compound & system & functional & remark & infrared intensity gained (per cell, as that of one line of the same height) [km/mol] \\
\hline
clean Si(001)-(2×1) surface & gain peak (mostly the antisymmetric C-H stretch of CH3 bonded to Si) in the infrared difference spectrum (after less before, reacting groups only, field normal to the surface, 20 cm-1 line width) of the step SiH3CH3(g) → SiH2CH3* + H* (at the two atoms of one dimer (bare Si and bare Si)), cell covering 2.4 square nanometres & r2SCAN+rVV10 & not checked against measurements; the product may have lower forms & 2.9 \\
amorphous InGaZnO$_4$ with a surface OH density of 6.9 nm⁻² & gain peak (mostly the O-H stretch of hydrogen-bonded OH bonded to In and Zr) in the infrared difference spectrum (after less before, reacting groups only, field normal to the surface, 20 cm-1 line width) of the step O-ZrCl3* + H2O → O-ZrCl2(OH)* + HCl (earlier: ZrCl4 binds at O-H and loses Cl as HCl), cell covering 1.2 square nanometres & r2SCAN+rVV10 & not checked against measurements; one small patch, and a learned potential made the glass; other bonds also changed, which the equation doesn't show; the product may have lower forms & 290 \\
hydroxylated (101) face of α-cristobalite SiO$_2$ with 4.9 OH nm⁻² present as single silanols & gain peak (mostly the O-H stretch of OH bonded to Si) in the infrared difference spectrum (after less before, reacting groups only, field normal to the surface, 20 cm-1 line width) of the step O-HfCl3* + H2O2 → O-HfCl2(OOH)* + HCl (earlier: HfCl4 binds at O-H and loses Cl as HCl), cell covering 1.6 square nanometres & r2SCAN+rVV10 & not checked against measurements; the product may have lower forms & 4.2 \\
Mo(110), with half a layer of O in threefold hollows (2×1) & gain peak (mostly the scissor of NH2 bonded to two Mo) in the infrared difference spectrum (after less before, reacting groups only, field normal to the surface, 20 cm-1 line width) of the step NH3 → NH2* + H* (NH3 dissociates at a bond to H), 1.1 nm² cell & r2SCAN+rVV10 & not checked against measurements; the product may have lower forms & 33 \\
HfO$_2$($\bar{1}$11) (monoclinic, hydroxylated, terminal OH 2.3/nm², bridging OH 2.3/nm²) & gain peak (mostly the O-H stretch of OH bonded to Hf and Zr) in the infrared difference spectrum (after less before, reacting groups only, field normal to the surface, 20 cm-1 line width) of the step O-H* + ZrCl4 → O-ZrCl3* + HCl, cell covering 1.3 square nanometres & r2SCAN+rVV10 & not checked against measurements; the product may have lower forms & 1.3 \\